crystal & space group & case & functional & phonon-limited electrical resistivity at 77 K from the Ziman formula [μΩ-cm] \\
\hline
HfTiRu2 & Fm-3m & spin-orbit: if heavy & the Boltzmann equation for a metal (r2SCAN, scaled by Ziman's formula, with PBEsol's spin-orbit correction) & 0.95 \\
Au$_{3}$Pd$_{2}$ & Cmcm & spin-orbit: if heavy & the Boltzmann equation for a metal (r2SCAN, scaled by Ziman's formula, with PBEsol's spin-orbit correction) & 0.64 \\